First-principles data

| Crystal | Case | Method | Remark | Ti 2p3/2 core-electron binding energy (CEBE) from EF on a scale anchored to one measured line [eV] |
|---|---|---|---|---|
| bare Ru(0001) slab | Ti atom (bonded to 4 Cl, and to Ru of the surface) of intact adsorbed TiCl4, coverage 0.99 × 10¹⁴ cm⁻² | RPBE ΔSCF on r2SCAN+rVV10 geometries | its lab check passed, but had no case like this; its calibration, in a metal, may not carry over; less sure for a transition metal in a compound | 454.54 |